Within PBEsol+U+V (U and V by linear response), MnAlSbO5 (space group Pbam, #55) (element: Mn) is found to have a largest moment of an atom by PBEsol+U+V of 2.76 μB.